At the r²SCAN level, Bi₂AlTi₆ (P6̄2m, hexagonal) shows a real part of the dielectric constant at a wavelength of 633 nm of 1.9 and an Im(ε) at 633 nm of 17.